| compound | space group | system | method | cell parameter a [angstrom] | lattice parameter c [angstrom] | average nearest-neighbor distance at the 6-coordinate dopant site [angstrom] | volume change per atom [%] |
|---|---|---|---|---|---|---|---|
| zirconium molybdenum carbide Zr4MoC5 | #166 | W atom occupying a Zr lattice site (site 1 of 2), substituted fraction x = 1/12 | PBE | 3.268 | 39.90 | 2.240 | -1.141 |